{"compound": "Al2Si7As2", "space_group": "R3m", "method": "Boltzmann transport at a constant relaxation time (r2SCAN's bands fitted to HSE06's, with spin-orbit coupling)", "p-type Fermi surface complexity factor Nv*K* at 10²⁰ cm⁻³ and 300 K": 0.7}